Crystal; Space group; System; Functional; Remark; Result
HfPtGa; P-62c; In_Ga center, site fraction 1/12; DFT-PBEsol; -; density of states within about 0.4 eV of the Fermi level 0.349 states/eV per atom
HfIr2Zn; Fm-3m; -; DFT-HSE06; doubtful; density of states within about 0.4 eV of the Fermi level 0.088 states/eV per atom
SrCa2LaIr; P4/mmm; -; DFT-PBEsol; -; "density of states within about 0.4 eV of the Fermi level 0.724 states/eV per atom; shear modulus (Hill average) 19.50 GPa; Young's modulus (Hill average) 49.72 GPa; elastic constant C11 62.86 GPa; elastic constant C12 14.46 GPa; elastic constant C13 20.19 GPa"
CoAl7; P2/m; -; DFT-r2SCAN; -; density of states within about 0.4 eV of the Fermi level 0.430 states/eV per atom
CaCo4P2; P42/mnm; Y_Ca center, site fraction 1/4; DFT-HSE06; -; density of states within about 0.4 eV of the Fermi level 0.477 states/eV per atom
Sr5Al5Sn; P-6m2; neutral v_Sr center (16-fold site), 44-atom supercell; DFT-HSE06; -; density of states within about 0.4 eV of the Fermi level 0.382 states/eV per atom
Ti4Co7Ge6; Im-3m; -; DFT (LDA); -; density of states within about 0.4 eV of the Fermi level 0.756 states/eV per atom
YCuMnGe2; I-4m2; -; DFT-r2SCAN; -; "density of states within about 0.4 eV of the Fermi level 0.376 states/eV per atom; spin polarisation near the Fermi level -33.77 %; largest spin moment on one atom 3.647 μB"
TaAlCo4; F-43m; -; WC; -; density of states within about 0.4 eV of the Fermi level 1.278 states/eV per atom
La2Pd3AgP4; P-4m2; neutral Pd_Ag center, 40-atom supercell; optB86b-vdW; -; density of states within about 0.4 eV of the Fermi level 0.352 states/eV per atom
Ca8As5Se; I-4; -; r2SCAN+SOC; -; density of states within about 0.4 eV of the Fermi level 0.478 states/eV per atom
SrLaSi4; I-4m2; -; r2SCAN+SOC; -; density of states within about 0.4 eV of the Fermi level 0.293 states/eV per atom
Sc2Ir; Fd-3m; Hf_Sc center (6-fold site), site fraction 1/16; HISS; -; density of states within about 0.4 eV of the Fermi level 0.658 states/eV per atom
Ca3Ag4Al7; P-1; neutral Ag vacancy (9-fold site), 28-atom cell; DFT-PBEsol; -; density of states within about 0.4 eV of the Fermi level 0.389 states/eV per atom
Sr5Ge3; I4/mcm; Si_Ge center (8-fold site), site fraction 1/12; rVV10; -; density of states within about 0.4 eV of the Fermi level 0.562 states/eV per atom
TiAl3; C2/m; -; MS-B86bl; -; density of states within about 0.4 eV of the Fermi level 0.509 states/eV per atom